amorphous InGaZnO4 of low density (5.53 g/cm³), O atom (neighbours Ga at 1.87 Å (which has 4 O), Zn at 2.01 Å (4 O), In at 2.14 Å (5 O), In at 2.43 Å (5 O)), defect-free, quenched sample 4, 1 eV broadening, energy scale calibrated to ZnO's measured peak
functional: r2SCAN with a full core hole
remark: such values missed their lab check; a learned potential made the glass
O K-edge absorption onset at a cross section of 0.25 Mb: 532.34 eV
centroid energy of the O K-edge absorption spectrum between 528 and 548 eV: 538.28 eV
position of the 1st of 2 absorption peaks at the O K edge: 534.1 eV
absorption peak position E_peak at the O K edge (peak 2 of 2): 535.5 eV

In₂O₃ in the amorphous state, O atom (neighbours In at 2.06 Å (which has 6 O), In at 2.06 Å (6 O), In at 2.10 Å (6 O)), defect-free, quenched sample 3, 1 eV broadening, energy scale calibrated to ZnO's measured peak
functional: r2SCAN with a full core hole
remark: such values missed their lab check; a learned potential made the glass
O K-edge absorption onset at a cross section of 0.25 Mb: 531.29 eV
centroid energy of the O K-edge absorption spectrum between 528 and 548 eV: 538.49 eV
position of the 1st of 2 absorption peaks at the O K edge: 533.1 eV
absorption peak position E_peak at the O K edge (peak 2 of 2): 540.2 eV

amorphous indium gallium zinc oxide with an atomic ratio of In:Ga:Zn = 1:2:1, O atom (neighbours Ga at 1.91 Å (which has 5 O), Zn at 2.00 Å (4 O), In at 2.08 Å (5 O), Zn at 2.27 Å (5 O)), defect-free, quenched sample 3, 1 eV broadening, energy scale calibrated to ZnO's measured peak
functional: r2SCAN with half a core hole
remark: such values missed their lab check; a learned potential made the glass
O K-edge absorption onset at a cross section of 0.25 Mb: 532.03 eV
centroid energy of the O K-edge absorption spectrum between 528 and 548 eV: 538.58 eV
O K-edge NEXAFS peak energy (sole peak): 537.2 eV

amorphous In-Ga-Zn oxide (In:Ga:Zn = 2:1:1), O atom (neighbours Ga at 1.82 Å (which has 4 O), In at 2.19 Å (6 O), In at 2.34 Å (6 O), In at 2.35 Å (5 O)), defect-free, quenched sample 4, 1 eV broadening, energy scale calibrated to ZnO's measured peak
functional: r2SCAN with a full core hole
remark: such values missed their lab check; a learned potential made the glass
O K-edge absorption onset at a cross section of 0.25 Mb: 532.08 eV
centroid energy of the O K-edge absorption spectrum between 528 and 548 eV: 538.55 eV
position of the 1st of 2 absorption peaks at the O K edge: 535.4 eV
absorption peak position E_peak at the O K edge (peak 2 of 2): 540.8 eV

amorphous indium gallium zinc oxide with an atomic ratio of In:Ga:Zn = 5:1:3, O atom (neighbours Zn at 1.94 Å (which has 4 O), In at 2.16 Å (6 O), In at 2.17 Å (6 O), In at 2.23 Å (6 O)), defect-free, quenched sample 4, 1 eV broadening, energy scale calibrated to ZnO's measured peak
functional: LAK with a full core hole on r2SCAN geometries
remark: such values missed their lab check; a learned potential made the glass
O K-edge absorption onset at a cross section of 0.25 Mb: 532.15 eV
centroid energy of the O K-edge absorption spectrum between 528 and 548 eV: 538.01 eV
position of the 1st of 2 absorption peaks at the O K edge: 534.1 eV
absorption peak position E_peak at the O K edge (peak 2 of 2): 538.9 eV

amorphous Ga2O3, O atom (neighbours Ga at 1.86 Å (which has 4 O), Ga at 1.90 Å (4 O), Ga at 1.94 Å (5 O)), defect-free, quenched sample 4, 1 eV broadening, energy scale calibrated to ZnO's measured peak
functional: r2SCAN with half a core hole
remark: such values missed their lab check; a learned potential made the glass
O K-edge absorption onset at a cross section of 0.25 Mb: 533.45 eV
centroid energy of the O K-edge absorption spectrum between 528 and 548 eV: 538.89 eV
O K-edge NEXAFS peak energy (sole peak): 535.7 eV

amorphous In-Ga-Zn oxide (In:Ga:Zn = 4:2:3), O atom (neighbours Zn at 1.91 Å (which has 4 O), Zn at 2.04 Å (5 O), In at 2.12 Å (6 O)), defect-free, quenched sample 4, rearranged to a lower form, 1 eV broadening, energy scale calibrated to ZnO's measured peak
functional: LAK with a full core hole on r2SCAN geometries
remark: such values missed their lab check; a learned potential made the glass
O K-edge absorption onset at a cross section of 0.25 Mb: 531.29 eV
centroid energy of the O K-edge absorption spectrum between 528 and 548 eV: 538.47 eV
position of the 1st of 3 absorption peaks at the O K edge: 533.8 eV
absorption peak position E_peak at the O K edge (peak 2 of 3): 540.3 eV
position of the 3rd of 3 oxygen K-edge X-ray absorption peaks: 546.7 eV

amorphous indium gallium zinc oxide with an atomic ratio of In:Ga:Zn = 10:1:1, O atom (neighbours In at 2.12 Å (which has 6 O), In at 2.19 Å (6 O), In at 2.20 Å (6 O)), defect-free, quenched sample 1, 1 eV broadening, energy scale calibrated to ZnO's measured peak
functional: r2SCAN with half a core hole
remark: such values missed their lab check; a learned potential made the glass
O K-edge absorption onset at a cross section of 0.25 Mb: 530.99 eV
centroid energy of the O K-edge absorption spectrum between 528 and 548 eV: 538.28 eV
position of the 1st of 2 absorption peaks at the O K edge: 533.4 eV
absorption peak position E_peak at the O K edge (peak 2 of 2): 537.5 eV

amorphous indium gallium zinc oxide with an atomic ratio of In:Ga:Zn = 3:1:2, O atom (neighbours Zn at 2.07 Å (which has 4 O), In at 2.15 Å (5 O), In at 2.20 Å (5 O), In at 2.25 Å (5 O); 3.34 Å from the defect) at an O vacancy (charge +2; the missing O was bonded to 3 In and 1 Zn; nearest metals Zn at 1.9 Å, In at 1.9 Å, In at 2.6 Å, In at 2.9 Å and In at 3.0 Å), 1 eV broadening, energy scale calibrated to ZnO's measured peak
functional: LAK with a full core hole on r2SCAN geometries
remark: such values missed their lab check; a learned potential made the glass
O K-edge absorption onset at a cross section of 0.25 Mb: 531.67 eV
centroid energy of the O K-edge absorption spectrum between 528 and 548 eV: 538.13 eV
position of the 1st of 3 absorption peaks at the O K edge: 533.2 eV
absorption peak position E_peak at the O K edge (peak 2 of 3): 536.6 eV
position of the 3rd of 3 oxygen K-edge X-ray absorption peaks: 540.8 eV

amorphous indium gallium zinc oxide with an atomic ratio of In:Ga:Zn = 1:1:4, O atom (neighbours Zn at 2.05 Å (which has 4 O), In at 2.06 Å (5 O), In at 2.12 Å (6 O), In at 2.16 Å (6 O)), defect-free, quenched sample 4, 1 eV broadening, energy scale calibrated to ZnO's measured peak
functional: r2SCAN with half a core hole
remark: such values missed their lab check; a learned potential made the glass
O K-edge absorption onset at a cross section of 0.25 Mb: 531.96 eV
centroid energy of the O K-edge absorption spectrum between 528 and 548 eV: 538.85 eV
position of the 1st of 2 absorption peaks at the O K edge: 534.2 eV
absorption peak position E_peak at the O K edge (peak 2 of 2): 538.8 eV

amorphous In-Ga-Zn oxide (In:Ga:Zn = 4:1:1), O atom (neighbours Ga at 1.84 Å (which has 4 O), Zn at 1.87 Å (4 O), In at 2.15 Å (5 O)), defect-free, quenched sample 4, 1 eV broadening, energy scale calibrated to ZnO's measured peak
functional: r2SCAN with a full core hole
remark: such values missed their lab check; a learned potential made the glass
O K-edge absorption onset at a cross section of 0.25 Mb: 532.05 eV
centroid energy of the O K-edge absorption spectrum between 528 and 548 eV: 538.74 eV
position of the 1st of 3 absorption peaks at the O K edge: 533.3 eV
absorption peak position E_peak at the O K edge (peak 2 of 3): 535.0 eV
position of the 3rd of 3 oxygen K-edge X-ray absorption peaks: 547.2 eV

amorphous In-Zn oxide (In:Zn = 1:1), O atom (neighbours Zn at 2.05 Å (which has 4 O), In at 2.13 Å (5 O), In at 2.13 Å (5 O), In at 2.14 Å (6 O); 2.67 Å from the defect) at an O vacancy (charge 0; the missing O was bonded to 3 In and 1 Zn; nearest metals Zn at 1.9 Å, In at 2.1 Å, In at 2.2 Å, In at 2.7 Å and Zn at 3.3 Å), 1 eV broadening, energy scale calibrated to ZnO's measured peak
functional: LAK with a full core hole on r2SCAN geometries
remark: such values missed their lab check; a learned potential made the glass; the structure isn't a minimum in HSE06; it may ionize in a larger cell
O K-edge absorption onset at a cross section of 0.25 Mb: 530.97 eV
centroid energy of the O K-edge absorption spectrum between 528 and 548 eV: 538.27 eV
position of the 1st of 2 absorption peaks at the O K edge: 536.3 eV
absorption peak position E_peak at the O K edge (peak 2 of 2): 544.5 eV

In-Zn-O in the amorphous phase (In:Zn at. ratio 1:3), O atom (neighbours Zn at 1.98 Å (which has 4 O), Zn at 1.99 Å (4 O), Zn at 2.06 Å (3 O), In at 2.10 Å (5 O); 2.74 Å from the defect) at an O vacancy (charge 0; the missing O was bonded to 2 In and 2 Zn; nearest metals Zn at 1.6 Å, Zn at 1.8 Å, In at 1.9 Å, In at 2.8 Å and Zn at 2.9 Å), 1 eV broadening, energy scale calibrated to ZnO's measured peak
functional: LAK with a full core hole on r2SCAN geometries
remark: such values missed their lab check; a learned potential made the glass
O K-edge absorption onset at a cross section of 0.25 Mb: 531.59 eV
centroid energy of the O K-edge absorption spectrum between 528 and 548 eV: 538.53 eV
position of the 1st of 3 absorption peaks at the O K edge: 535.6 eV
absorption peak position E_peak at the O K edge (peak 2 of 3): 539.0 eV
position of the 3rd of 3 oxygen K-edge X-ray absorption peaks: 545.1 eV

amorphous indium gallium zinc oxide with an atomic ratio of In:Ga:Zn = 2:1:2, O atom (neighbours Ga at 1.86 Å (which has 4 O), Ga at 2.04 Å (5 O), Zn at 2.12 Å (4 O), In at 2.24 Å (6 O)), defect-free, quenched sample 2, 1 eV broadening, energy scale calibrated to ZnO's measured peak
functional: r2SCAN with a full core hole
remark: such values missed their lab check; a learned potential made the glass
O K-edge absorption onset at a cross section of 0.25 Mb: 532.63 eV
centroid energy of the O K-edge absorption spectrum between 528 and 548 eV: 538.70 eV
position of the 1st of 2 absorption peaks at the O K edge: 534.8 eV
absorption peak position E_peak at the O K edge (peak 2 of 2): 541.8 eV

amorphous indium gallium zinc oxide with an atomic ratio of In:Ga:Zn = 1:3:2, O atom (neighbours Ga at 1.87 Å (which has 4 O), In at 2.08 Å (5 O), In at 2.48 Å (6 O)), defect-free, quenched sample 1, 1 eV broadening, energy scale calibrated to ZnO's measured peak
functional: r2SCAN with a full core hole
remark: such values missed their lab check; a learned potential made the glass
O K-edge absorption onset at a cross section of 0.25 Mb: 531.23 eV
centroid energy of the O K-edge absorption spectrum between 528 and 548 eV: 538.25 eV
position of the 1st of 2 absorption peaks at the O K edge: 533.3 eV
absorption peak position E_peak at the O K edge (peak 2 of 2): 540.0 eV

amorphous indium gallium zinc oxide with an atomic ratio of In:Ga:Zn = 1:1:2, O atom (neighbours Zn at 1.90 Å (which has 5 O), In at 2.04 Å (5 O), In at 2.09 Å (6 O)), defect-free, quenched sample 1, rearranged to a lower form, 1 eV broadening, energy scale calibrated to ZnO's measured peak
functional: r2SCAN with half a core hole
remark: such values missed their lab check; a learned potential made the glass
O K-edge absorption onset at a cross section of 0.25 Mb: 531.12 eV
centroid energy of the O K-edge absorption spectrum between 528 and 548 eV: 538.66 eV
position of the 1st of 4 absorption peaks at the O K edge: 532.9 eV
absorption peak position E_peak at the O K edge (peak 2 of 4): 535.3 eV
position of the 3rd of 4 oxygen K-edge X-ray absorption peaks: 539.0 eV
energy of the 4th of 4 peaks in the oxygen K-edge X-ray absorption spectrum: 544.3 eV